Simulation summary

Q: What does scalar-relativistic MP2 give for a two-atom system of uncharged He and Os in free space (lowest electronic state found, spin-unrestricted) (remark: unlike r2SCAN's)?
A: The net number of unpaired spins at a separation of 0.35 Å is 2, the net number of unpaired spins at a separation of 0.4 Å is 2, the net number of unpaired spins at a separation of 0.45 Å is 2, the net number of unpaired spins at a separation of 0.5 Å is 2, the net number of unpaired spins at a separation of 0.6 Å is 2 and the net number of unpaired spins at a separation of 0.7 Å is 2.

Task: estimate the scalar-relativistic r2SCAN result for a two-atom system of uncharged Cl and Cs in free space (lowest electronic state found, spin-unrestricted).
Answer: net number of unpaired spins at a separation of 0.7 Å 2, net number of unpaired spins at a separation of 0.8 Å 2, net number of unpaired spins at a separation of 0.9 Å 2, net number of unpaired spins at a separation of 1 Å 2, net number of unpaired spins at a separation of 1.1 Å 2 and net number of unpaired spins at a separation of 1.2 Å 2

Q: What does scalar-relativistic r2SCAN give for a two-atom system of uncharged Ag and Pb in free space (lowest electronic state found, spin-unrestricted)?
A: The net number of unpaired spins at a separation of 1.6 Å is 3, the net number of unpaired spins at a separation of 1.8 Å is 1, the net number of unpaired spins at a separation of 2 Å is 1, the net number of unpaired spins at a separation of 2.2 Å is 1 and the net number of unpaired spins at a separation of 2.4 Å is 1.

Task: estimate the scalar-relativistic Hartree-Fock result for a two-atom system of uncharged C and Pb in free space (lowest electronic state found, spin-unrestricted) (remark: unlike r2SCAN's).
Answer: net number of unpaired spins at a separation of 1.6 Å 2

Task: estimate the scalar-relativistic r2SCAN result for an isolated pair of neutral O and Cu atoms (lowest electronic state found, spin-unrestricted).
Answer: net number of unpaired spins at a separation of 0.4 Å 1, net number of unpaired spins at a separation of 0.45 Å 1, net number of unpaired spins at a separation of 0.5 Å 1, net number of unpaired spins at a separation of 0.6 Å 1, net number of unpaired spins at a separation of 0.7 Å 1 and net number of unpaired spins at a separation of 0.8 Å 1

Q: What does scalar-relativistic r2SCAN give for a two-atom system of uncharged Cl and Sr in free space (lowest electronic state found, spin-unrestricted)?
A: The net number of unpaired spins at a separation of 0.2 Å is 1, the net number of unpaired spins at a separation of 0.25 Å is 1, the net number of unpaired spins at a separation of 0.3 Å is 1, the net number of unpaired spins at a separation of 0.35 Å is 1, the net number of unpaired spins at a separation of 0.4 Å is 1 and the net number of unpaired spins at a separation of 0.45 Å is 1.

Task: estimate the scalar-relativistic r2SCAN result for an isolated pair of neutral Rh and Tl atoms (lowest electronic state found, spin-unrestricted) (remark: spin-contaminated, so the true ground state's may differ).
Answer: net number of unpaired spins at a separation of 0.5 Å 0.00, net number of unpaired spins at a separation of 1.1 Å 2 and net number of unpaired spins at a separation of 2 Å 0.00

Task: estimate the scalar-relativistic PBE0 result for a two-atom system of uncharged Br and Cs in free space (lowest electronic state found, spin-unrestricted) (remark: unlike r2SCAN's).
Answer: net number of unpaired spins at a separation of 1.4 Å 0.00

Task: estimate the scalar-relativistic r2SCAN result for a two-atom system of uncharged S and Hf in free space (lowest electronic state found, spin-unrestricted).
Answer: net number of unpaired spins at a separation of 0.6 Å 0.00, net number of unpaired spins at a separation of 0.7 Å 0.00, net number of unpaired spins at a separation of 0.8 Å 0.00, net number of unpaired spins at a separation of 0.9 Å 2, net number of unpaired spins at a separation of 1 Å 2 and net number of unpaired spins at a separation of 1.2 Å 4

Q: What does scalar-relativistic MP2 give for a two-atom system of uncharged K and Ca in free space (lowest electronic state found, spin-unrestricted) (remark: unlike r2SCAN's)?
A: The net number of unpaired spins at a separation of 0.25 Å is 1, the net number of unpaired spins at a separation of 0.7 Å is 1 and the net number of unpaired spins at a separation of 1.1 Å is 1.

Task: estimate the scalar-relativistic r2SCAN result for a two-atom system of uncharged In and Lu in free space (lowest electronic state found, spin-unrestricted).
Answer: net number of unpaired spins at a separation of 0.9 Å 4, net number of unpaired spins at a separation of 1 Å 4, net number of unpaired spins at a separation of 1.1 Å 4, net number of unpaired spins at a separation of 1.2 Å 4, net number of unpaired spins at a separation of 1.3 Å 4 and net number of unpaired spins at a separation of 1.4 Å 4

Q: What does scalar-relativistic r2SCAN give for a two-atom system of uncharged Ti and Ge in free space (lowest electronic state found, spin-unrestricted)?
A: The net number of unpaired spins at a separation of 1.3 Å is 2, the net number of unpaired spins at a separation of 1.4 Å is 2, the net number of unpaired spins at a separation of 1.5 Å is 2, the net number of unpaired spins at a separation of 1.6 Å is 2, the net number of unpaired spins at a separation of 1.8 Å is 2 and the net number of unpaired spins at a separation of 2 Å is 4.

Task: estimate the scalar-relativistic ωB97M-V result for a two-atom system of uncharged F and Mo in free space (lowest electronic state found, spin-unrestricted) (remark: unlike r2SCAN's).
Answer: net number of unpaired spins at a separation of 1.4 Å 3

Task: estimate the scalar-relativistic r2SCAN result for a two-atom system of uncharged Te and W in free space (lowest electronic state found, spin-unrestricted).
Answer: net number of unpaired spins at a separation of 0.4 Å 2, net number of unpaired spins at a separation of 0.5 Å 2, net number of unpaired spins at a separation of 0.6 Å 0.00, net number of unpaired spins at a separation of 0.7 Å 0.00, net number of unpaired spins at a separation of 0.8 Å 0.00 and net number of unpaired spins at a separation of 0.9 Å 0.00

Task: estimate the scalar-relativistic r2SCAN result for an isolated pair of neutral Pd and Cs atoms (lowest electronic state found, spin-unrestricted).
Answer: net number of unpaired spins at a separation of 1.4 Å 1, net number of unpaired spins at a separation of 1.5 Å 1, net number of unpaired spins at a separation of 1.6 Å 1, net number of unpaired spins at a separation of 1.8 Å 1, net number of unpaired spins at a separation of 2 Å 1 and net number of unpaired spins at a separation of 2.2 Å 1

Q: What does scalar-relativistic r2SCAN give for an isolated pair of neutral P and Sc atoms (lowest electronic state found, spin-unrestricted)?
A: The net number of unpaired spins at a separation of 1.8 Å is 0.00 and the net number of unpaired spins at a separation of 2 Å is 0.00.

Task: estimate the scalar-relativistic r2SCAN result for a two-atom system of uncharged Cr and Rb in free space (lowest electronic state found, spin-unrestricted).
Answer: net number of unpaired spins at a separation of 1.2 Å 3, net number of unpaired spins at a separation of 1.3 Å 3, net number of unpaired spins at a separation of 1.4 Å 3, net number of unpaired spins at a separation of 1.5 Å 5, net number of unpaired spins at a separation of 1.6 Å 5 and net number of unpaired spins at a separation of 1.8 Å 5

Q: What does scalar-relativistic r2SCAN give for a two-atom system of uncharged Pb and Bi in free space (lowest electronic state found, spin-unrestricted)?
A: The net number of unpaired spins at a separation of 1.1 Å is 1, the net number of unpaired spins at a separation of 1.2 Å is 1, the net number of unpaired spins at a separation of 1.3 Å is 1, the net number of unpaired spins at a separation of 1.4 Å is 1, the net number of unpaired spins at a separation of 1.5 Å is 1 and the net number of unpaired spins at a separation of 1.6 Å is 1.

Task: estimate the scalar-relativistic Hartree-Fock result for a two-atom system of uncharged Cr and Cu in free space (lowest electronic state found, spin-unrestricted) (remark: unlike r2SCAN's).
Answer: net number of unpaired spins at a separation of 0.5 Å 5 and net number of unpaired spins at a separation of 1.1 Å 5

Q: What does scalar-relativistic r2SCAN give for a two-atom system of uncharged S and Mo in free space (lowest electronic state found, spin-unrestricted)?
A: The net number of unpaired spins at a separation of 0.2 Å is 2, the net number of unpaired spins at a separation of 0.25 Å is 2, the net number of unpaired spins at a separation of 0.3 Å is 2, the net number of unpaired spins at a separation of 0.35 Å is 4, the net number of unpaired spins at a separation of 0.4 Å is 0.00 and the net number of unpaired spins at a separation of 0.45 Å is 0.00.

Q: What does scalar-relativistic r2SCAN give for a two-atom system of uncharged B and Tc in free space (lowest electronic state found, spin-unrestricted)?
A: The net number of unpaired spins at a separation of 0.125 Å is 0.00, the net number of unpaired spins at a separation of 0.15 Å is 0.00, the net number of unpaired spins at a separation of 0.2 Å is 0.00, the net number of unpaired spins at a separation of 0.25 Å is 0.00, the net number of unpaired spins at a separation of 0.3 Å is 0.00 and the net number of unpaired spins at a separation of 0.35 Å is 0.00.

Q: What does scalar-relativistic r2SCAN give for an isolated pair of neutral Y and Hf atoms (lowest electronic state found, spin-unrestricted)?
A: The net number of unpaired spins at a separation of 0.8 Å is 1, the net number of unpaired spins at a separation of 0.9 Å is 3, the net number of unpaired spins at a separation of 1 Å is 1, the net number of unpaired spins at a separation of 1.1 Å is 1, the net number of unpaired spins at a separation of 1.2 Å is 3 and the net number of unpaired spins at a separation of 1.3 Å is 3.

Q: What does scalar-relativistic LDA give for a two-atom system of uncharged Nb and Rh in free space (lowest electronic state found, spin-unrestricted) (remark: unlike r2SCAN's)?
A: The net number of unpaired spins at a separation of 0.4 Å is 0.00, the net number of unpaired spins at a separation of 0.45 Å is 2 and the net number of unpaired spins at a separation of 0.5 Å is 2.

Task: estimate the scalar-relativistic LDA result for a two-atom system of uncharged Ge and Ba in free space (lowest electronic state found, spin-unrestricted) (remark: unlike r2SCAN's).
Answer: net number of unpaired spins at a separation of 0.45 Å 2 and net number of unpaired spins at a separation of 2.4 Å 0.00